Calculated properties

compound; symmetry; theory; remark; CsK₄H₅–CsNa₄H₅ mixing energy (C2/m endmembers as reference) [meV atom⁻¹]
CsKNa₃H₅ (cesium potassium sodium hydride); Cm; DFT (LDA); doubtful: the cell and its end members may not have kept one structure; 19.55